Calculated properties

1. Mn2Ta2O7 (space group C2/m), (010) surface, 8.9 Å film: PBEsol (remark: not the ground state) surface energy 0.57 J/m2
2. Ag4Cu3 (101) (space group I4/mmm), 8.4 Å film: PET-MAD-S 1.6 (machine-learned potential) surface energy 1.31 J/m2
3. Co8Sn (100) (space group I4/mmm), 11.3 Å film: MACE-MPA-0 (machine-learned potential) surface energy 2.32 J/m2
4. Ti2NbC (010) (space group C2/m), 10.6 Å film: HSE06 (remark: doubtful: it includes the strain energy of another functional's geometry) surface energy 2.71 J/m2
5. LuNbO4 (space group C2/m), (001) surface, 13.5 Å film: vdW-DF-cx (remark: doubtful: it includes the strain energy of another functional's geometry) surface energy 1.23 J/m2
6. MgZnSe2 (010) (space group Pna21), 8.2 Å film: r2SCAN+rVV10 surface energy 0.53 J/m2
7. TaRhP (001) (space group Pnma), 10.7 Å film: r2SCAN+D3(BJ)-ATM surface energy 2.50 J/m2
8. Cu2GeSSe2 (space group Cmc21), (100) surface, 11.5 Å film: HSE06 surface energy 0.13 J/m2
9. RhNi2Al3 (101) (space group P4/mmm), 13.8 Å film: HISS (remark: doubtful: it includes the strain energy of another functional's geometry) surface energy 2.48 J/m2
10. L12 TaRh3 (space group Pm-3m), (111) surface, 11.1 Å film: PBEsol surface energy 2.76 J/m2
11. BaLaNi2As2 (11-20) (space group P-3m1), 8.2 Å film: r²SCAN surface energy 1.08 J/m2
12. Cd2Zn3Se5 (100) (space group I-4m2), 6.1 Å film: PBEsol surface energy 0.41 J/m2
13. Sn2Zr3Se8 (110) (space group C2/m), 6.7 Å film: r²SCAN surface energy 0.38 J/m2
14. ScGe3 (001) (space group Cmcm), 7.6 Å film: r2SCAN+SOC (remark: doubtful: it includes the strain energy of another functional's geometry) surface energy 1.00 J/m2
15. V7Co (100) (space group I4/mmm), 10.3 Å film: MEAM (force field) surface energy 2.50 J/m2
16. Ca5ZnIn4 (110) (space group P4/mmm), 8.0 Å film: PBEsol (remark: doubtful: the cells may differ in a second way, such as a distortion that only some of them made, so their differences needn't come from the stated change) surface energy 0.75 J/m2
17. Mo3Ru2Ni (space group P-6m2), (11-20) surface, 8.2 Å film: r2SCAN+rVV10 surface energy 3.04 J/m2
18. Ni5Si (001) (space group Pmmn), 9.8 Å film: MACE-MPA-0 (machine-learned potential) surface energy 2.85 J/m2
19. Ir4CoAl5 (space group P4/mmm), (110) surface, 8.4 Å film: HSE06 (remark: doubtful: it includes the strain energy of another functional's geometry) surface energy 2.31 J/m2
20. Co2Pt (001) (space group I41/amd), 11.0 Å film: r²SCAN (remark: doubtful: it includes the strain energy of another functional's geometry) surface energy 1.86 J/m2
21. TiRu3P2 (010) (space group Pmc21), 13.6 Å film: vdW-DF3-opt2 (remark: doubtful: it includes the strain energy of another functional's geometry) surface energy 2.51 J/m2
22. Mg2Zn3Se2Te3 (11-20) (space group R3m), 4.3 Å film: HISS+SOC (remark: doubtful: it includes the strain energy of another functional's geometry) surface energy 0.27 J/m2
23. MnCo3Ga2 (space group Cmmm), (010) surface, 17.8 Å film: r²SCAN (remark: doubtful) surface energy 1.39 J/m2
24. ScAsTe (010) (space group Pnma), 5.8 Å film: r²SCAN surface energy 0.96 J/m2